DFT results

Q: What does PBE give for Au2CuIn (P4/mmm) (+3% biaxial strain in the (001) plane)?
A: The lattice strain Δd/d_0 of the (001) planes is -4.736 %.